Fe2Co3 in R-3m, (10-11) surface, 6.4 Å film; PBEsol (remark: not the ground state); mean NN distance 2.387 Å; slab thickness between the outermost nuclei 5.852 Å; shortest interatomic contact 2.347 Å
CaAu3Sn3 in P21/m, (010) surface, 7.0 Å film; r²SCAN; mean NN distance 2.774 Å; slab thickness between the outermost nuclei 5.732 Å; shortest interatomic contact 2.712 Å
BaCuBi in I41md, (110) surface, 8.3 Å film; r²SCAN; mean NN distance 2.871 Å; slab thickness between the outermost nuclei 7.064 Å; shortest interatomic contact 2.586 Å
Pt2GeBi in Pbcm, (010) surface, 10.9 Å film; PBEsol; mean NN distance 2.588 Å; slab thickness between the outermost nuclei 9.808 Å; shortest interatomic contact 2.476 Å
BaBiS2F in P4/nmm, (101) surface, 11.8 Å film; HSE06; mean NN distance 2.538 Å; slab thickness between the outermost nuclei 10.89 Å; shortest interatomic contact 2.420 Å
AuBiTe, (001) film, about 10 Å thick (on the ordered crystal's own axes), with Sb for the outermost Bi; PBEsol; mean NN distance 2.778 Å; z_max − z_min of the atomic positions 8.594 Å; substituent–host nearest-neighbor distance in the film 2.709 Å
Ni6Zn8Ga in R-3, (0001) surface, 9.7 Å film; r²SCAN; mean NN distance 2.386 Å; slab thickness between the outermost nuclei 8.267 Å; shortest interatomic contact 2.362 Å
Sc3In2Se6, (010)-cut slab, about 12 Å thick (on the ordered crystal's own axes), with Al for the outermost In; PBEsol; mean NN distance 2.639 Å; z_max − z_min of the atomic positions 9.668 Å; substituent–host nearest-neighbor distance in the film 2.798 Å
TiPt, (110)-cut slab, about 8 Å thick, with Au for the outermost Pt; PBEsol; mean NN distance 2.602 Å; z_max − z_min of the atomic positions 7.190 Å; substituent–host nearest-neighbor distance in the film 2.657 Å
cotunnite hafnia in Pnma, (010) surface, 8.2 Å film; HSE06; mean NN distance 2.065 Å; slab thickness between the outermost nuclei 8.126 Å; shortest interatomic contact 1.975 Å
PdZnF6 in R-3, (11-20) surface, 12.5 Å film; r²SCAN; mean NN distance 1.919 Å; slab thickness between the outermost nuclei 12.09 Å; shortest interatomic contact 1.870 Å
NiTi in Pnma, (010) surface, 8.1 Å film; r²SCAN; mean NN distance 2.405 Å; slab thickness between the outermost nuclei 5.983 Å; shortest interatomic contact 2.365 Å
HfZr3Sb2P2 in P3m1, (11-20) surface, 3.8 Å film; PBEsol; mean NN distance 2.588 Å; slab thickness between the outermost nuclei 3.280 Å; shortest interatomic contact 2.491 Å
MnCoAlB2 in Amm2, (010) surface, 7.2 Å film; PBEsol; mean NN distance 1.976 Å; slab thickness between the outermost nuclei 5.844 Å; shortest interatomic contact 1.734 Å
Ti3GeC in Cmcm, (110) surface, 12.1 Å film; r²SCAN; mean NN distance 2.185 Å; slab thickness between the outermost nuclei 11.09 Å; shortest interatomic contact 1.946 Å
Zr3TaS8 in R-3m, sheet, 3 layers; r2SCAN+D3(BJ); mean NN distance 2.504 Å; z_max − z_min of the atomic positions 14.85 Å; mean interlayer distance 5.939 Å
scandium niobate in C2/c, (010) surface, 5.2 Å film; HSE06; mean NN distance 1.882 Å; slab thickness between the outermost nuclei 4.363 Å; shortest interatomic contact 1.841 Å
Ta2MoCo9 in P-3m1, (0001) surface, 6.2 Å film; r²SCAN; mean NN distance 2.499 Å; slab thickness between the outermost nuclei 4.197 Å; shortest interatomic contact 2.480 Å
Mn4Co3Ni in P4/mmm, (110) surface, 6.0 Å film; r²SCAN; mean NN distance 2.457 Å; slab thickness between the outermost nuclei 4.191 Å; shortest interatomic contact 2.428 Å
NbFeSe2 in P21/c, 2D sheet, 1 layer; r2SCAN+D3(BJ); mean NN distance 2.469 Å; z_max − z_min of the atomic positions 4.117 Å; length of lattice vector a 6.150 Å; lattice constant b 7.914 Å
Cu2HgGeSe2Te2 in Fmm2, (110) surface, 11.9 Å film; r²SCAN; mean NN distance 2.455 Å; slab thickness between the outermost nuclei 11.60 Å; shortest interatomic contact 2.333 Å
Au3Ag2In2 in P-1, (001) surface, 13.2 Å film; r²SCAN; mean NN distance 2.834 Å; slab thickness between the outermost nuclei 11.81 Å; shortest interatomic contact 2.771 Å
CaNi2P4 in Fddd, (100) surface, 3.8 Å film; r²SCAN; mean NN distance 2.263 Å; slab thickness between the outermost nuclei 3.052 Å; shortest interatomic contact 2.129 Å
Ag2CuPS4 in I-4, (100) surface, 11.1 Å film; r²SCAN; mean NN distance 2.178 Å; slab thickness between the outermost nuclei 11.65 Å; shortest interatomic contact 1.994 Å